DFT results

c-Si, Zn_Si–Cr_i, charge +1, spin 3/2, about C3v symmetry, nucleus: Si with 4 Si at 2.34 to 2.35 Å, 4.9 Å from the atom with the most spin, mean of 3 alike by r²SCAN on HSE06 geometries (remark: may be spin-contaminated; the isotropic part lacks core polarization) => isotropic ²⁹Si hyperfine coupling a -7.56 MHz, axial ²⁹Si hyperfine coupling b (A∥ = a + 2b) -0.29 MHz
4H-SiC (#186), B_C–Mg_Si, 4H polytype, charge -2, spin 1/2, on the quasi-cubic site of C and the quasi-cubic site of Si, about C3v symmetry, nucleus: Si with 4 C at 1.89 to 1.91 Å, 2.89 Å from the atom with the most spin by HSE06 (remark: the isotropic part lacks core polarization) => isotropic ²⁹Si hyperfine coupling a -21.4 MHz, axial ²⁹Si hyperfine coupling b (A∥ = a + 2b) -0.23 MHz
beta-Si3N4 (P63/m), Ir on Si's site, charge 0, spin 1/2, about Cs symmetry, nucleus: Si with 4 N at 1.71 to 1.76 Å, 2.97 Å from the atom with the most spin, mean of 2 alike by PBEsol on HSE06 geometries (remark: the isotropic part lacks core polarization) => isotropic ²⁹Si hyperfine coupling a -16.4 MHz, axial ²⁹Si hyperfine coupling b (A∥ = a + 2b) -1.11 MHz